Calculated properties

monoclinic hafnia in P2_1/c, Br_O, charge 0, spin 1/2, on the O site with 3 Hf at a mean 2.08 Å, about C1 symmetry, nucleus: Hf with 7 O at 2.05 to 2.26 Å, 5.48 Å from the atom with the most spin / HSE06 hybrid DFT (remark: hardly checked against measurements for such a metal; the orbital term is left out, and may be large; the isotropic part lacks core polarization) / isotropic ¹⁷⁷Hf hyperfine coupling a 11.4 MHz / axial ¹⁷⁷Hf hyperfine coupling b (A∥ = a + 2b) -0.27 MHz